## CrB-type YGe(110) surface in Cmcm, no. 63, film 3.9 angstroms in thickness
r2SCAN results
work function φ: 2.6 eV

## orthorhombic Ca₂Pd₂Cu(100) surface in Immm, no. 71, film 8.5 angstroms in thickness
HSE06 results
density of states within about 0.2 eV of the Fermi energy: 0.251 states/eV per atom

## TaWS4 in P-6m2, neutral S vacancy (next to 3 W), 24-atom cell, from the pure elements
r²SCAN+D3(BJ) results
energy of formation: 3.9 eV

## monoclinic Ga₈Te₅Se₂S in Pm, no. 6
N12 results
remark: doubtful: it includes the strain energy of another functional's geometry
E_form: -0.4 eV atom⁻¹